PBEsol gives BaHgO<sub>2</sub> (barium mercury oxide) (R-3m, No. 166) (remark: doubtful: two programs disagree under PBEsol) a calculated band gap of 2.3 eV.
BLYP gives PtRhIn<sub>4</sub> intermetallic (P4/mmm, No. 123) (1 + 1 superlattice) (remark: doubtful: it includes the strain energy of another functional's geometry) an energy of formation of -0.3 eV per atom.